- a-In–Ga–Zn–O with cation ratio In:Ga:Zn = 1:3:6, O atom (neighbours Zn at 1.93 Å (which has 4 O), Zn at 2.03 Å (3 O), Zn at 2.03 Å (4 O), Zn at 2.08 Å (5 O); 3.26 Å from the defect) at an O vacancy holding one H (charge -1; as H on metal; the missing O was bonded to 1 In, 1 Ga and 2 Zn; nearest metals Zn at 1.6 Å, Zn at 1.8 Å, Ga at 2.2 Å, In at 2.3 Å and Zn at 2.6 Å): r2SCAN ΔSCF (remark: not checked against measurements; a learned potential made the glass; it may ionize in a larger cell; metals trap two of the electrons, and in HSE06 such forms are almost never as stable as charge +1; without the cell's charged background, about 0.2 eV higher per unit of positive charge) ΔBE(O 1s) relative to the O mean in the defect-free film -0.72 eV
- amorphous In-Zn mixed oxide with a molar In-to-Zn ratio of 1:5, O atom (bonded to 1 In and 2 Zn at 1.89 to 2.07 Å), defect-free, quenched sample 4: HSE06 on r2SCAN geometries (remark: such values missed their lab check; a learned potential made the glass; the sign means little, as η is near 1) C_Q (e²qQ/h) of ¹⁷O 3.43 MHz
- vacant O site near the boundary between non-crystalline Hf$_{0.5}$Zr$_{0.5}$O$_{2}$ and non-crystalline SiO$_{2}$, 5.4 Å into the amorphous SiO2 from interface 1, total charge 0, reaction: Si-Si + H2 → Si-H + H-Si: r2SCAN + transition-state theory with a kT/h prefactor (remark: one path at one site in one model; the products have a lower arrangement; not checked against measurements) zero-point-corrected log10 of the reverse reaction rate in s⁻¹ at 125 °C -7.7, zero-point-corrected log10 of the reverse reaction rate in s⁻¹ at 400 °C 1.0
- molybdenum (Mo) (Im-3m), W randomly substituted for Mo, 12.0 per 100 lattice sites: r2SCAN on PBEsol geometries approximate Mo share of the projected DOS at the Fermi level 89 %, approximate W share of the projected DOS at the Fermi level 11 %
- 4H-carborundum, substitutional iridium impurity at the silicon site, 4H polytype, charge -1, spin 1, on the hexagonal site of Si, about Cs symmetry, nucleus: Ir with 4 C at 2.01 to 2.08 Å, part of the defect and with the most spin: DD-PBE0 on HSE06 geometries (remark: transition-metal guests' couplings missed their lab check; the ground state is unsure; the orbital term is left out, and may be large; the isotropic part lacks core polarization) anisotropic ¹⁹³Ir hyperfine constant b (A∥ = a + 2b) -12.7 MHz
- Zr adatom on a free-standing 1T-PtSe$_{2}$ monolayer with a nearest-neighbour Se divacancy across the layer, one vacancy in the top and one in the bottom face, at its deepest site: r2SCAN+rVV10 (remark: at its deepest site the atom has taken the place of one Pt, which it pushed off; a lower state that displaces an atom of the sheet isn't counted) distance of the atom from the monolayer mid-plane 0.24 Å, Q$_{B}$(Zr) 1.91 e, Hirshfeld moment on Zr 0.00 μB, total magnetisation 0.0 μB, r$_{min}$(Zr–Pt) 2.39 Å, r$_{min}$(Zr–Se) 2.68 Å
- diamond (carbon), lanthanum at a substitutional site, neutral, 1 unpaired electron: r2SCAN + T-matrix and Boltzmann transport (remark: this method missed its lab check; leaves out scattering by the defect's spin or reorientation; rough, as its electronic state depends on the k-points; the force constants are rough) threshold defect concentration (10% decrease in lattice thermal conductivity κ$_{lat}$, 300 K) 1e+18 cm^-3, threshold defect concentration (50% decrease in lattice thermal conductivity κ$_{lat}$, 300 K) 1.3e+19 cm^-3
- zinc-blende InP (F-43m), P on In's site next to P on In's site, charge +1, spin 1/2, about C1 symmetry, nucleus: P with 3 P at 2.24 to 2.27 Å, part of the defect, 5.02 Å from the atom with the most spin: PBEsol on HSE06 geometries (remark: this charge is never the stable one) integrated spin magnetization in the atom's Voronoi volume 0.006 electrons
- a-In–Ga–Zn–O with cation ratio In:Ga:Zn = 5:1:3, Ga atom (bonded to 5 O; 3.51 Å from the defect) at an O vacancy with one H 3.8 Å away (charge -1; as H on metal; the missing O was bonded to 1 Ga and 2 Zn; the metals nearest to the vacant site are In at 1.6 Å, In at 1.8 Å, Zn at 1.9 Å, Zn at 3.5 Å and In at 3.6 Å): LAK on r2SCAN geometries (remark: such values missed their lab check; a learned potential made the glass; it may ionize in a larger cell; metals trap two of the electrons, and in HSE06 such forms are almost never as stable as charge +1) ⁷¹Ga NMR quadrupolar coupling parameter C_Q -24.6 MHz
- zinc blende indium monoarsenide, substitutional gadolinium impurity at the indium site, neutral, 1e20 defects/cm³: r2SCAN + T-matrix and Boltzmann transport (remark: this method missed its lab check; the host's gap nearly or wholly closes in this functional) loss of lattice thermal conductivity (LTC) at 300 K 48 %, increase in thermal resistivity at 300 K 39 m K/kW
- interstitial Zr in amorphous Ta$_{50}$N$_{32}$O$_{18}$, relaxed from the largest voids, mean over sites: PBEsol on r2SCAN geometries (remark: the same calculation in r2SCAN missed its lab check; a learned potential made the glass; single hops understate the barrier to diffusion) min E$_{m}$ (single hop) 1.24 eV
- vitreous Ta$_{3}$N$_{5}$, reaction Ta-N + HCl → Ta-Cl + H-N of one molecule with one Ta-N bond, mean over 3 typical bonds: r2SCAN+rVV10 (remark: this method missed its lab check on reaction energies; a learned potential made the glass; the search is unsure in glasses with a metal; many such bonds gave no path; at some sites the attacked bond doesn't fully break) ΔE$_{rxn}$ (vs. free molecule + empty glass, negative = favourable) 1.57 eV
- beta-Si3N4 (P63/m), Tc on Si's site, charge -2, spin 1/2, about C1 symmetry, nucleus: Tc with 5 N at 1.96 to 2.45 Å, part of the defect and with the most spin: r2SCAN on HSE06 geometries (remark: not checked against measurements) ⁹⁹Tc nuclear quadrupole coupling constant (NQCC), eQV_zz/h 47.9 MHz
- wurtzite beryllium monoxide, substitutional bismuth impurity at the beryllium site: HSE06 minimum Bi–O interatomic distance in charge state +3 1.94 Å, off-center displacement of Bi (charge state +3) 0.14 Å, minimum Bi–O interatomic distance in charge state +2 2.02 Å, off-center displacement of Bi (charge state +2) 0.03 Å, minimum Bi–O interatomic distance in charge state +1 2.09 Å, off-center displacement of Bi (charge state +1) 0.02 Å
- diamond cubic elemental silicon (Fd-3m), defect pair of gold at a substitutional site and interstitial lithium, charge -1, spin 1/2, about C1 symmetry: DD-PBE0 on HSE06 geometries spin population summed over all Au atoms 0.18 electrons, spin population summed over all Li atoms 0.02 electrons, spin population summed over all Si atoms 0.81 electrons
- germanium (100)-(2×1) whose dimers each hold one SH and one hydrogen, with all SH on the same side of the row, etch step (*Ge)2(*GeH)Ge(SH) + HF(g) → (*Ge)(*GeH)GeF(SH) + *GeH (HF breaking the Ge-Ge back bond), at a site where one Ge atom starts bonded to S at 2.26, Ge at 2.45, Ge at 2.46, Ge at 2.50 Å, 1.28 nm² cell: transition-state theory on rev-vdW-DF2//r2SCAN+rVV10 (remark: r2SCAN+rVV10 missed its lab check on barriers; a lower path may exist) log10 of the rate per empty site in s⁻¹ for gas-phase reactant at 1 Torr crossing the barrier at 25 °C -18.9, log10 of the rate per empty site in s⁻¹ for gas-phase reactant at 1 Torr crossing the barrier at 250 °C -9.6, log10 of the rate per empty site in s⁻¹ for gas-phase reactant at 1 Torr crossing the barrier at 600 °C -4.6, log10 of the rate coefficient in s⁻¹ for crossing the activation barrier from the adsorbed state, 25 °C -16.2, log10 of the rate coefficient in s⁻¹ for crossing the activation barrier from the adsorbed state, 250 °C -3.9, log10 of the rate coefficient in s⁻¹ for crossing the activation barrier from the adsorbed state, 600 °C 2.7
- amorphous Ga-Zn oxide (Ga:Zn = 1:2), O vacancy holding one H (charge 0; as H on metal; the missing O was bonded to 3 Ga; nearest metals Ga at 1.7 Å, Ga at 1.9 Å, Ga at 2.3 Å, Zn at 3.4 Å and Zn at 3.7 Å): r2SCAN (remark: not checked against measurements; a learned potential made the glass; it may ionize in a larger cell; this form is never the stable one in HSE06) standard deviation of the complete electron paramagnetic resonance line shape from hyperfine coupling to indium, gallium and hydrogen nuclei 122.5 mT, overall ESR hyperfine broadening from In, Ga and H nuclei (standard deviation σ, single dominant nucleus excluded) 11.7 mT, participation ratio (PR) of the spin density as a fraction of a roughly 160-atom cell 0.035
- reaction AlH(CH3)2* → Al(CH3)2* + H* on Al-terminated γ-TiAl(110) precovered with 17.5 Al per nm², 1.37 nm² cell: harmonic transition-state theory on r2SCAN+rVV10//rev-vdW-DF2 (remark: the same calculation in rev-vdW-DF2 missed its lab check on clean surfaces' barriers; the slab's lower magnetic state isn't used) reactive sticking coefficient at 300 °C (log10) 0.0
- OH-terminated m-ZrO$_{2}$(001) (7.5 bridging OH nm⁻²), C atom (in C3H9Si; bonded to 3 H and Si; one of 3 alike) of the adsorbed product of the step O-H* + SiMe3(NMe2) → O-SiMe3* + HNMe2, coverage 0.93 per nm²: PBEsol ΔSCF on r2SCAN+rVV10 geometries (remark: not checked against measurements; the product may have lower forms) C 1s core-level shift relative to C bonded to 3 H and one Si in gas-phase SiMe3(NMe2) -0.81 eV
- the reaction Al(N(CH3)2)3* → Al(N(CH3)2)2* + N(CH3)2* on Al/Ni-terminated NiAl(110) precovered with 1.2 iPr-amd per nm², 1.64 nm² cell, iPr-amd: N,N'-diisopropylacetamidinate: RPBE//rev-vdW-DF2 change in apparent activation energy relative to the clean surface, both measured from the gas phase 2.23 eV
- bare Ru(0001), ordered monolayer of the phosphonic acid C10H6F17O3P (R-PO(OH)2 → RPO3H* + ½ H2, R = 1H,1H,2H,2H-perfluorodecyl), 2.65 molecules per nm², 1 per cell: optB88-vdW on rev-vdW-DF2 geometries (remark: not checked against measurements) ΔE$_{rxn}$ per molecule (vs uncoated surface + gas, negative if favourable) -2.95 eV
- cassiterite (tin(IV) oxide), substitutional calcium impurity at the tin site, net spin 3 μB at charge +1 and 2 μB at charge 0: HISS (remark: the spin is unsure) mass-weighted lattice relaxation ΔQ between the +1 and 0 charge states 3.18 amu^½ Å, largest shift in atomic position between the relaxed +1 and 0 charge states 0.17 Å
- MgO(100)-supported Sb_4 cluster (bare support), lowest heaped or upright form: r2SCAN+rVV10 minimum Sb–Sb distance within the cluster 2.82 Å, minimum distance to surface O atoms 3.22 Å, net Bader charge of the cluster -0.05 e, Σm_Hirshfeld over the cluster atoms (spin only) 0.0 μB, cluster/support interaction energy with the isolated cluster kept at its adsorbed geometry (positive for attraction) 0.74 eV
- amorphous In-Ga mixed oxide with a molar In-to-Ga ratio of 1:1, O atom (bonded to 2 In and 1 Ga; 2.75 Å from the defect) at an O vacancy holding one H (charge +1; as H on metal; the missing O was bonded to 3 In and 1 Ga; nearest metals In at 2.0 Å, In at 2.1 Å, Ga at 2.4 Å, In at 2.6 Å and In at 3.8 Å): LAK on r2SCAN geometries (remark: such values missed their lab check; a learned potential made the glass) C_Q (e²qQ/h) of ¹⁷O 4.56 MHz
- amorphous In-Ga oxide (In:Ga = 3:1), In atom (bonded to 5 O; to 6 O without the defect; 2.51 Å from the defect) at an O vacancy (charge +2; the missing O was bonded to 2 In and 1 Ga; nearest metals Ga at 2.0 Å, In at 2.5 Å, In at 3.0 Å, In at 3.2 Å and Ga at 3.4 Å): r2SCAN (remark: not checked against measurements; a learned potential made the glass; includes a lasting rearrangement of the glass; without the cell's charged background, about 0.2 eV higher per unit of positive charge; with the core hole its sign may differ) ΔE$_{B}$(In 1s, initial state) with respect to the pristine-film In average -0.27 eV, initial-state In 1s core-level binding energy shift relative to the same atom in the defect-free structure -0.06 eV
- α-aluminum(III) oxide, defect pair of a substitutional fluorine impurity at the oxygen site and a substitutional zinc impurity at the aluminum site, charge -2: r2SCAN q$_{Bader}$(O) for one atom 3.6 Å from the defect center -1.65 e
- (Ba, W)-codoped t-ZrO$_{2}$ (P42/nmc) with dopants on 6.25% and 6.25% of cation sites, respectively, stress-free, one quasi-random Zr28Ba2W2O64 cell: r2SCAN+rVV10 (remark: this method missed its lab check; the tetragonal cell is distorted, and is tetragonal only on average) energy relative to the polar o-phase (Pca2_1) -26.9 meV per formula unit
- additional C atom in a-W$_{4}$N, in one cell, at the highest saddle of the easiest endless path, with nearby atoms W 1.94, W 1.96, W 2.22, W 2.28, W 2.30 Å away: r2SCAN (remark: a learned potential made the glass) QTAIM charge on C -1.50 e, estimated partial volume per C atom 10.0 Å3, largest displacement of any host atom (here W) 0.56 Å
- OH/H$_{2}$O-terminated AlN(0001) (3:1, one ligand on every top Al) after HF adsorption at 4.0 nm⁻², removal of one surface atom as AlF3(g), 1.00 nm² cell: RPBE//r2SCAN+rVV10 (remark: not checked against measurements; a rebuilt layer, which a real surface needn't reach; an upper bound; the polar slab has an unscreened field; the starting surface has a lower form) removal energy at the easiest site found, with any ligands taken from the surface 4.53 eV
- 2H-molybdenum(IV) telluride, substitutional zinc impurity at the molybdenum site, with the pure elements as reservoirs: r2SCAN+rVV10 with HSE06 band edges (remark: not converged with the cell's size; not checked against measurements) formation energy (E$_{F}$ = E$_{g}$/2) 3.02 eV, defect charge state q (E$_{F}$ at midgap) 0.00 e
- beta-gallium sesquioxide (C2/m), defect pair of a substitutional carbon impurity at the oxygen site and a substitutional tin impurity at the gallium site, in its lowest form at each charge: HSE06 (remark: not checked against measurements) lowest principal value of the elastic dipole tensor for q = -1, E$_{F}$ = E$_{VBM}$ (positive = expansive) 16.7 eV, middle principal elastic dipole moment at charge -1, Fermi level at VBM (sign convention: positive expands the crystal) 18.8 eV, most positive principal value of the elastic dipole tensor for charge state -1, Fermi level pinned at the VBM (positive for an expansive defect) 19.9 eV
- interstitial Ni in amorphous La$_{2}$Hf$_{2}$O$_{7}$, Fermi level at mid-gap: r2SCAN (remark: not checked against measurements; a learned potential made the glass) most stable charge state 1 e